| crystal | system | theory | remark | initial-state ΔBE(O 1s) vs. the O mean in the defect-free film [eV] | initial-state chemical shift of the O 1s XPS binding energy from the same atom's defect-free value [eV] |
|---|---|---|---|---|---|
| amorphous InGaZnO4 of low density (4.75 g/cm³) | O atom (bonded to 1 In, 1 Ga and 2 Zn; 2.70 Å from the defect) at an O vacancy (charge 0; the missing O was bonded to 1 In, 1 Ga and 2 Zn; nearest metals Zn at 2.1 Å, Ga at 2.2 Å, In at 2.3 Å, Zn at 2.4 Å and Zn at 3.0 Å) | DFT-r2SCAN | not checked against measurements; a learned potential made the glass; with the core hole its sign may differ | 0.15 | 0.08 |